Calculated properties

Formula & Symmetry & Case & Theory & Remark & Result \\
\hline
a-InGaZnO$_4$ at a low density of 5.53 g/cm³ & - & O atom (bonded to 2 Ga and 2 Zn at 1.86 to 2.24 Å), pristine structure from quench run 6 & r2SCAN & such values missed their lab check; a learned potential made the glass & ¹⁷O quadrupole coupling C_Q (eQV_zz/h) -2.08 MHz; electric field gradient asymmetry parameter 0.88 \\
aqueous-phase hydrolysis of the Ta-O linkage by water in the TaO(OH)$_2$-OTaO(OH)$_2$ cluster representing Ta$_2$O$_5$ & - & 3 extra explicit H2O, pure water, hydrolysis reaction & PBE0-D3(BJ)/SMD//B3LYP-D4 & this method missed its lab check; includes the metal's uptake of water; the metal may hold too few waters; forms with a further bridge, which can be much lower, were left out & ΔG(separated reactants → reactant complex) at 25 °C -52.8 kJ/mol; ΔG‡ (Ta–O cleavage, 25 °C, vs. separated reactants) 4.3 kJ/mol; Gibbs energy ΔG of the post-reactive complex relative to the reactants at infinite separation (25 °C) -33.8 kJ/mol \\
polar orthorhombic Hf$_{0.5}$Zr$_{0.5}$O$_2$ with Ce substituting for 6.25% of the cations & - & biaxially strained (+1%) (001) film, one Hf$_{15}$Zr$_{15}$Ce$_2$O$_{64}$ special quasi-random supercell, monodomain state, direction 1 the long axis and direction 3 the polar axis, with P measured from fluorite & PBEsol & not checked against measurements & stiffness coefficient C44 81 GPa; stiffness coefficient C55 75 GPa; stiffness coefficient C66 109 GPa \\
initially unpassivated iridium (111) surface with hydrogen adsorbed to an areal density of 11.8 atoms/nm² & - & lateral cell area of 0.76 nm² & RPBE//r2SCAN+rVV10 & r2SCAN+rVV10 missed its lab check on level shifts & WF 5.03 eV; work function change relative to the unmodified surface -0.33 eV \\
AlCu & #12 & (310)-oriented surface, outer planes as cut: Cu/Al/Cu/Cu at depths of 0.0/0.3/0.6/0.8 Å, axes: 12.1 × 4.1 × 6.9 Å & RPBE//rev-vdW-DF2 & not checked against measurements & surface energy per unit area (at mid-range chemical potentials) 1.33 J/m² \\
tetragonal (P42/nmc) HfO2 with In on 6.25% of the cation sites and compensating vacancies on 1.56% of the O sites & - & clamped to the polar phase's (111) plane at -2% biaxial strain, in its own lowest orientation, one quasi-random Hf30In2O63 cell & r2SCAN+rVV10 & this method missed its lab check; the tetragonal cell is distorted, and is tetragonal only on average & ε$_r$^S (static, mean) 21.5; static ε$_{zz}$ at fixed strain, z along the film normal and the fourfold axis at about 55° to z 17.6; minimum principal static dielectric constant (clamped, constant strain) 16.0; intermediate principal low-frequency dielectric constant at constant strain, ionic plus electronic 19.6; greatest principal value of the static relative permittivity tensor at zero strain change 29.1 \\
clean, 2×1-reconstructed (001) face of silicon & - & band of the bend of SiH bonded to Ge and two Si (2 modes per cell) at the reacting site after the step SiH2Cl2(g) → SiHCl2* + H* (at the two atoms of one dimer (bare Si and bare Ge)), lateral cell size 2.4 nm² & r2SCAN+rVV10 & the product may have lower forms & mean harmonic wavenumber weighted by IR intensity 616 1/cm; harmonic wavenumber after deuteration (H → D) 458 1/cm \\
amorphous Si2N2O & - & reaction Si-O + H2 → Si-H + H-O of one molecule with one Si-O bond, at one 1.64 Å bond picked as typical, with the attacked Si bonded to 1 O and 3 N, and the leaving O to 2 Si at an angle of 157° to the bond, in the product & r2SCAN+rVV10 & a learned potential made the glass & interatomic distance from the attacked Si center to the leaving-group O 2.30 Å; distance of the molecule's attacking hydrogen atom from the attacked silicon atom 1.47 Å; distance d(H–H) between the molecule's attacking atom and the atom being transferred 2.63 Å; O···H distance (leaving atom to transferred atom) 0.97 Å \\
Hf$_{0.5}$Zr$_{0.5}$O$_2$ (T phase, P42/nmc symmetry) & - & film constrained in plane to the (011) net of the polar phase, biaxially strained by 0%, own lowest-energy orientation, alloy modeled by one Hf$_{16}$Zr$_{16}$O$_{64}$ SQS & HSE06 on r2SCAN+rVV10 geometries & not checked against measurements & calculated bandgap 5.98 eV \\
4H-CSi & #186 & O$_\text{C}$-P$_\text{C}$, global-minimum configuration found for each charge state & r2SCAN & not checked against measurements & relaxation volume in charge state +1 with the Fermi level at the valence band maximum 13.4 Å^3; relaxation volume in charge state +1 with the Fermi level at the conduction band minimum 13.8 Å^3; slope of defect formation energy vs. (001) biaxial tensile strain, charge state +1, Fermi level at VBM -341 meV/%; rate of change of the formation energy with uniaxial-stress tensile strain along [100], q = +1, Fermi energy at the valence band edge, lowest value over orientations -223 meV/%; formation energy change per unit tensile strain under [100] uniaxial stress, highest value over orientations, q = +1, E$_F$ at the valence band maximum 10 meV/% \\
gaseous SiI3OCH3 & - & 10 Pa in 100 Pa of N2 & unimolecular rate theory on PBE0-D3(BJ) & the same calculation in ωB97M-V missed its lab check on main-group rates & log10 of the upper-bound overall first-order rate of one-step unimolecular decomposition in s⁻¹ at 100 °C -22.6; log10 of the upper-bound overall first-order rate of one-step unimolecular decomposition in s⁻¹ at 200 °C -14.2; log10 of the upper-bound overall first-order rate of one-step unimolecular decomposition in s⁻¹ at 300 °C -8.7; log10 of the upper-bound overall first-order rate of one-step unimolecular decomposition in s⁻¹ at 400 °C -4.9; lower bound on the temperature at which the total one-step unimolecular decomposition rate reaches 0.01 s⁻¹ 500 °C \\
amorphous InGaZnO_x (In/Ga/Zn molar ratio 1/3/6) & - & metal with a share of the trapped electrons at an O vacancy holding one H (charge -1; with two electrons trapped on metals) & r2SCAN & such values missed their lab check; a learned potential made the glass; most sites may ionize in a larger cell; some sites include a lasting rearrangement of the glass; most sites are probably less stable than at charge +1 & mean absolute ⁶⁷Zn quadrupolar coupling constant C_Q over 9 sites where that atom is Zn 28.7 MHz; minimum magnitude of the ⁶⁷Zn quadrupolar coupling constant C_Q over 9 sites where that atom is Zn 8.0 MHz; largest absolute ⁶⁷Zn quadrupole coupling constant C_Q among 9 sites occupied by Zn 49.9 MHz; 1σ variation over 9 Zn sites in the unsigned ⁶⁷Zn NMR quadrupolar coupling C_Q 14.7 MHz \\
amorphous form of In$_2$O$_3$ & - & O atom (bonded to 4 In at 2.13 to 2.30 Å), pristine structure from quench run 2 & r2SCAN with semicore states & such values missed their lab check; a learned potential made the glass & ¹⁷O quadrupole coupling C_Q (eQV_zz/h) 2.30 MHz \\
2H-WS2 & P63/mmc & Cl on S's site, 2H polytype, at the measured lattice, charge +1 & r2SCAN & - & mean Bader charge on 3 W atoms at 2.5 Å from the defect centre 1.35 e; mean Bader charge on 7 S atoms at 3.2 Å from the defect centre -0.67 e; mean Bader charge on 3 S atoms at 3.5 Å from the defect centre -0.69 e; mean Bader charge on 2 W atoms at 4.0 Å from the defect centre 1.36 e; mean Bader charge on 4 S atoms at 4.5 Å from the defect centre -0.65 e \\
single W adatom on 1 ML pseudomorphic Nb/Ta(110) & - & - & transition-state theory on r2SCAN+rVV10 & not checked against measurements; the added element's arrangement is assumed & surface-diffusion hop rate per path, lowest-barrier direction, 25 °C 360 s⁻¹; surface-diffusion hop rate per path, lowest-barrier direction, 100 °C 31000 s⁻¹; surface-diffusion hop rate per path, lowest-barrier direction, 250 °C 5e+06 s⁻¹; surface-diffusion hop rate per path, lowest-barrier direction, 400 °C 8.4e+07 s⁻¹ \\
Sn-doped monoclinic Hf$_{0.5}$Zr$_{0.5}$O$_2$ (P21/c) with 6.25% of cation sites doped and uncompensated O vacancies on 3.12% of O sites & - & zero external stress, random alloy modelled by one Hf$_{15}$Zr$_{15}$Sn$_2$O$_{62}$ SQS & r2SCAN+rVV10 & - & O effective coordination number 3.4; mean bond length around O 2.132 Å \\